Simulation summary

Calculations on an O atom (bonded to 3 Ga at 1.83 to 1.96 Å) in amorphous InGaZnO4 (cooled at 3 K/ps) (defect-free, quenched sample 7) with DFT (r2SCAN) (remark: such values missed their lab check; a learned potential made the glass; the sign means little, as η is near 1) yield a ¹⁷O quadrupole coupling constant (C_Q) of -2.89 MHz and a quadrupole asymmetry parameter η of 0.96.